Crystal, Space group, System, Method, Remark, Result
Pt5S4Se5Te, P3m1, "In substituting for Pt (site 3 of 5), 1 in 15", rVV10, -, density of states N(E) averaged over approximately E_F ± 0.4 eV 0.298 states/eV per atom
Pd8SbP2, C2/m, "(100) surface, 7.1 Å slab", LDA, doubtful: it includes the strain energy of another functional's geometry, γ_surf 1.6 J/m²
Hg2Zn3S4Se, I-4m2, "neutral zinc self-interstitial, 30-atom supercell, elemental reference states", optB88-vdW, doubtful: it includes the strain energy of another functional's geometry, formation energy E_f 2.1 eV
GaAlS3, Pnma, "(010) surface, 7.1 Å slab", vdW-DF2, -, E_vac − E_CBM 4.4 eV